Calculated properties

At the PBEsol level, a sheet of InTe shows an electron affinity of 3.81 eV. According to PBE+rVV10L, a free-standing 2D crystal of WMoS2Te2 (remark: doubtful) has an electron affinity of 3.24 eV. At the PBEsol level, a sheet of WS2 (+0.5% uniaxial strain in its plane, at right angles to a shortest lattice vector) shows an electron affinity of 3.80 eV. According to PBE, a sheet of BiSb3Se4Te2 (-1.6% biaxial strain in its plane) has an electron affinity of 4.60 eV. At the PBE level, a sheet of Hf3S4Se2 shows an electron affinity of 5.03 eV. At the HSE06@PBE level, a free-standing 2D crystal of Hf4Se3S5 (in-plane strain: +1.2%, biaxial) shows an electron affinity of 4.74 eV. At the HSE06@PBE level, a free-standing 2D crystal of CdI2 (cadmium diiodide) (in-plane strain: -2%, biaxial) shows an electron affinity of 3.52 eV. At the HSE06@PBE level, a free-standing 2D crystal of GaS (gallium monosulfide) (+1.6% uniaxial strain along the shortest lattice vector) shows an electron affinity of 3.37 eV. According to vdW-DF, a free-standing 2D crystal of AgBr (silver monobromide) has an electron affinity of 4.47 eV. According to HSE06@PBE, a free-standing 2D crystal of WSeTe (in-plane strain: +1.2%, biaxial) has an electron affinity of 3.34 eV. At the PBEsol+U level, a free-standing 2D crystal of VS2 (vanadium(IV) sulfide) (in-plane strain: +3%, biaxial) shows an electron affinity of 6.33 eV. According to r²SCAN, a free-standing 2D crystal of BiSbTe3 (remark: doubtful) has an electron affinity of 4.31 eV.